Simulation summary

| crystal | space group | system | method | remark | result |
|---|---|---|---|---|---|
| 4H-SiC | P63mc | arsenic-beryllium pair (As_Si–Be_Si), 4H polytype, charge 0, spin 1/2, on the hexagonal site of Si and the quasi-cubic site of Si, about C1 symmetry, nucleus: Be with 3 C at 1.81 to 1.84 Å, part of the defect, 2.26 Å from the atom with the most spin | HSE06 | - | isotropic hyperfine coupling constant for ⁹Be 3.01 MHz; ⁹Be anisotropic hyperfine parameter b (A∥ = a + 2b) -1.56 MHz; quadrupole interaction constant eQV_zz/h for ⁹Be 1.65 MHz; EFG asymmetry parameter η 0.15; spin density integrated over the atom's Voronoi cell 0.059 electrons; local s-channel spin population (PAW-sphere projection) -0.002 electrons |
| an intermediate of the gas-phase ligand exchange Ti(CH3)2Cp2 + AlH3 → TiH(CH3)2Cp + AlH2Cp | - | singlet, with both the old and the new bonds | ωB97X-D3(BJ) | - | r(Al–C) for the bond made in the reaction 2.13 Å; Al–C Mayer BO (bond made in the reaction) 0.82 |
| HfZrO4 | Pc | La on Zr's site next to Y on Zr's site, polar orthorhombic phase, Hf and Zr in alternate (001) planes, charge 0, atom: O with 1 O at 1.50 Å, 1 Hf at 2.13 Å, 1 Y at 2.16 Å and 1 La at 2.96 Å, 2.2 Å from the defect | r2SCAN | - | ground-state Bader charge of O -0.74 e; Bader charge difference Δq of O (defective minus pristine crystal) 0.58 e |
| EtSH adsorbed on α-cristobalite SiO2(101) with 4.9 NH2 per nm² | - | 0.61 intact molecules per nm² | RPBE-D3//r²SCAN+rVV10 | not checked against measurements; the surface is metastable, as it has a lower form | E_slab+ads − E_slab − E_ads,free -0.56 eV |